First-principles data

Formula, Symmetry, Functional, ΔH_f [eV/atom]
Co5Si3, P63/mcm, r2SCAN, -0.31
SnWO5, P21, r²SCAN+rVV10, -2.14
pucherite (bismuth vanadate), -, r2SCAN, -2.11
HfO5W, P-1, r²SCAN+rVV10, -2.96